First-principles data

We ran GGA-PBEsol on the (100) SrCa2Ga2 surface (#127) (12.3 Å thick film) and found that its ⟨dNN⟩ is 2.865 Å, its z_max − z_min of the slab's atomic positions is 10.42 Å and its smallest interatomic separation is 2.552 Å.

When a (100) film of Sr2CoPtO6 (about 8 Å thick, with S for the outermost O) is calculated with GGA-PBEsol, the ⟨dNN⟩ is 2.061 Å, the vertical distance between the top and bottom atoms is 8.955 Å and the distance from a substituent to the closest unsubstituted atom of the slab is 2.057 Å.

When the (11-20) Mg4IrRhGe2 surface (#187) (6.4 Å thick film) is calculated with r²SCAN, the ⟨dNN⟩ is 2.607 Å, the z_max − z_min of the slab's atomic positions is 4.622 Å and the smallest interatomic separation is 2.340 Å.

We ran r²SCAN on the (111) Pd6BBi2 surface (#225) (14.5 Å thick film) and found that its ⟨dNN⟩ is 2.291 Å, its z_max − z_min of the slab's atomic positions is 12.57 Å and its smallest interatomic separation is 2.077 Å.

We ran r²SCAN on the (010) surface of Hf2PtGe2 (C2/m) (4.0 Å film) and found that its ⟨dNN⟩ is 2.648 Å, its z_max − z_min of the slab's atomic positions is 2.838 Å and its smallest interatomic separation is 2.608 Å.

We ran r²SCAN on the (100) tetratantalum hafnium pentacarbide surface (#87) (10.6 Å thick film) and found that its ⟨dNN⟩ is 2.123 Å, its z_max − z_min of the slab's atomic positions is 9.961 Å and its smallest interatomic separation is 1.997 Å.

We ran r²SCAN on the (001) LaAgCu surface (#12) (11.5 Å thick film) and found that its ⟨dNN⟩ is 2.703 Å, its z_max − z_min of the slab's atomic positions is 10.25 Å and its smallest interatomic separation is 2.469 Å.

We ran r²SCAN on the (010) NbVMo2B4 surface (#38) (7.9 Å thick film) and found that its ⟨dNN⟩ is 2.025 Å, its z_max − z_min of the slab's atomic positions is 6.366 Å and its smallest interatomic separation is 1.725 Å.

We ran GGA-PBEsol on a (001) film of Pt4NiCu4 (about 7 Å thick (on the ordered crystal's own axes), with Ag for the outermost Cu) and found that its ⟨dNN⟩ is 2.589 Å, its vertical distance between the top and bottom atoms is 6.052 Å and its distance from a substituent to the closest unsubstituted atom of the slab is 2.673 Å.

We ran GGA-PBEsol on a slab model of the (110) surface of ScHf3Pt2 (film thickness ~8 Å, plane indexed on the ordered lattice, Y replacing the outermost Sc atoms) and found that its ⟨dNN⟩ is 2.650 Å, its vertical distance between the top and bottom atoms is 7.455 Å and its distance from a substituent to the closest unsubstituted atom of the slab is 2.844 Å.

We ran r²SCAN on the (100) ScHfCu surface (#129) (6.3 Å thick film) and found that its ⟨dNN⟩ is 2.708 Å, its z_max − z_min of the slab's atomic positions is 4.668 Å and its smallest interatomic separation is 2.666 Å.

We ran GGA-PBEsol on a slab model of the (001) surface of calcium peroxide (thickness ≈ 14 Å, Mg substituted for the outermost Ca) and found that its ⟨dNN⟩ is 1.751 Å, its vertical distance between the top and bottom atoms is 11.22 Å and its distance from a substituent to the closest unsubstituted atom of the slab is 2.094 Å.

When the (11-20) ZnInAsSe surface (#160) (12.5 Å thick film) is calculated with HSE, the ⟨dNN⟩ is 2.493 Å, the z_max − z_min of the slab's atomic positions is 11.33 Å and the smallest interatomic separation is 2.436 Å.

We ran r²SCAN on the (110) Y5RuAg4 surface (#123) (9.9 Å thick film) and found that its ⟨dNN⟩ is 2.948 Å, its z_max − z_min of the slab's atomic positions is 7.910 Å and its smallest interatomic separation is 2.731 Å.

We ran r²SCAN on the (100) CaMg2Zn9 surface (#12) (8.5 Å thick film) and found that its ⟨dNN⟩ is 2.640 Å, its z_max − z_min of the slab's atomic positions is 7.281 Å and its smallest interatomic separation is 2.481 Å.

When the (111) surface plane of cesium hexachlorocerate(IV) (#225) (12.2 Å thick film) is calculated with HSE, the ⟨dNN⟩ is 2.854 Å, the z_max − z_min of the slab's atomic positions is 9.224 Å and the smallest interatomic separation is 2.595 Å.

We ran GGA-PBEsol on the (100) Ni3In surface (#139) (5.7 Å thick film) and found that its ⟨dNN⟩ is 2.504 Å, its z_max − z_min of the slab's atomic positions is 4.184 Å and its smallest interatomic separation is 2.452 Å.

When the (010) AuGaSe2 surface (#33) (12.8 Å thick film) is calculated with HSE, the ⟨dNN⟩ is 2.415 Å, the z_max − z_min of the slab's atomic positions is 12.54 Å and the smallest interatomic separation is 2.372 Å.

We ran HSE06+D3 on a nanosheet of AsSe2 (#5) (1 ML) and found that its ⟨dNN⟩ is 2.362 Å, its vertical distance between the top and bottom atoms is 2.998 Å, its a is 4.296 Å and its cell parameter along the b axis is 14.94 Å.

When the (100) surface of LaMnFeSi2 (I-4m2) (5.9 Å film) is calculated with r²SCAN, the ⟨dNN⟩ is 2.506 Å, the z_max − z_min of the slab's atomic positions is 4.142 Å and the smallest interatomic separation is 2.333 Å.

When the (10-10) CsInBr3 surface (#148) (9.4 Å thick film) is calculated with GGA-PBEsol, the ⟨dNN⟩ is 2.845 Å, the z_max − z_min of the slab's atomic positions is 8.491 Å and the smallest interatomic separation is 2.575 Å.

We ran r²SCAN on the (110) W5As4 surface (#87) (6.8 Å thick film) and found that its ⟨dNN⟩ is 2.555 Å, its z_max − z_min of the slab's atomic positions is 4.885 Å and its smallest interatomic separation is 2.513 Å.

When the (100) VRh2Pt surface (#40) (8.6 Å thick film) is calculated with r²SCAN, the ⟨dNN⟩ is 2.539 Å, the z_max − z_min of the slab's atomic positions is 6.557 Å and the smallest interatomic separation is 2.505 Å.

We ran GGA-PBEsol on a (010) film of AgIn5 (about 13 Å thick, with Cd for the outermost In) and found that its ⟨dNN⟩ is 3.065 Å, its vertical distance between the top and bottom atoms is 10.98 Å and its distance from a substituent to the closest unsubstituted atom of the slab is 3.013 Å.